Q: What does PBE give for cubic LaAlO3 (Pm-3m) (+1% biaxial strain in the (001) plane)?
A: The ΔE vs. the undeformed cell is 2.291 meV atom⁻¹ and the mean in-plane stress (negative in compression) is 3.458 GPa.

Q: What does PET-OMat-S (machine-learned potential) give for SrC2N2S2 (C2/c, #15) (-0.8% uniaxial strain along [010])?
A: The ΔE vs. the undeformed cell is 0.138 meV atom⁻¹ and the uniaxial stress (+ tensile, − compressive) is -0.266 GPa.